Computed values

one-shot HSE06 on r2SCAN+rVV10 orbitals and geometries run on isolated slab with 8 metal-atom layers built from bulk ferroelectric Pca21 Hf₀.₅Zr₀.₅O₂ in the (001) orientation, c-axis polarization, plane-by-plane Hf/Zr alternation, 1 extra F⁻ on the + surface and as many F in place of O on the − surface per 26 Å² cell (remark: this method missed its lab check; the k-mesh can miss a band edge) finished: ionisation energy (from the bulk band edge, polarization's positive face) = 7.55 eV, ionisation energy (from the bulk band edge, polarization's negative face) = 8.32 eV
r2SCAN-D4/SMD//B3LYP-D4 run on reaction of the OH⁻ ion with Si(GeH₃)₂(SiH₃)-H (a cluster model of SiGe) in water that breaks the Si-H bond, plus 3 explicit H2O, etchant conc. 1 M, proceeding associatively (remark: this method missed its lab check; the change with temperature is unreliable) finished: log10 of the Eyring rate per bond in s⁻¹ (80 °C, 1 mol/L of etchant) = 0.6
r2SCAN+rVV10 run on α-cristobalite SiO₂(101) with 4.9 Q3 silanols per nm², etch step (*O)3Si(OH) + HF(g) → (*O)3SiF + H2O(g) (HF replacing OH, with a neighbouring group of the surface as the proton's relay), surface area of 1.63 nm² per cell finished: Bader charge of the reacting Si atom at the transition state = 3.36 e, Bader charge of the reacting F atom at the transition state = -0.86 e
scalar-relativistic r2SCAN run on an isolated pair of neutral Na and Cs atoms, lowest electronic state found, spin-unrestricted finished: net number of unpaired spins (2 Å apart) = 0.00, net number of unpaired spins (2.2 Å apart) = 0.00, net number of unpaired spins (2.4 Å apart) = 0.00, net number of unpaired spins (2.6 Å apart) = 0.00, net number of unpaired spins (2.8 Å apart) = 0.00, net number of unpaired spins (3 Å apart) = 0.00
r2SCAN+rVV10 run on SiMe4 adsorbed on hydroxylated monoclinic HfO2(-111), with 2.3 terminal OH, 2.3 bridging OH and 2.3 H2O per nm², not dissociated, surface concentration 0.76E14 cm-2 (remark: not checked against measurements) finished: adsorption energy (negative if bound) = -0.55 eV
ωB97M-V//ωB97X-D3(BJ) run on the gas-phase dissociative electron attachment e⁻ + Zr(iPr)Cl3 → Zr(iPr)Cl2 + Cl⁻ (remark: not checked against measurements) finished: thermochemical threshold energy at 0 K = 1.45 eV
RPBE run on Cu₂Al₃ (P3̄m1) (remark: not checked against measurements) finished: ballistic conductance per area (across the (0001) plane) = 0.609 ×10¹⁵ S/m², ballistic conductance per area (across the (10-10) plane) = 0.615 ×10¹⁵ S/m², ballistic conductance per area (across the (11-20) plane) = 0.612 ×10¹⁵ S/m², ballistic conductance per area (across the (10-11) plane) = 0.613 ×10¹⁵ S/m², ballistic conductance per area (mean over all planes) = 0.597 ×10¹⁵ S/m²
LAK on r2SCAN geometries run on amorphous-phase InGaZnO₄, O atom (bonded to 2 In and 1 Ga; 2.88 Å from the defect) at interstitial H (charge -1; as H on metal; nearest metals Zn at 1.7 Å, In at 1.9 Å, Zn at 2.4 Å, In at 3.1 Å and Ga at 3.5 Å) (remark: such values missed their lab check; a learned potential made the glass; usually not the lowest form at this charge) finished: quadrupole coupling C_Q of ¹⁷O = 3.98 MHz